- bare ruthenium(0001), reaction Hf(NMe2)4 → C8H23HfN4* + H* (by C-H scission; Hf(NMe2)4 = tetrakis(dimethylamido)hafnium) at a full inhibitor layer of butanal (bound by butanal → C4H7O* + ½ H2; 3.8 per nm²), less one molecule per cell,, 1.57 nm² supercell: r²SCAN+rVV10 reacting C-H distance at the transition state 1.61 angstrom, reacting H-Ru distance at the transition state 1.70 angstrom, reacting C-Ru distance at the transition state 2.35 angstrom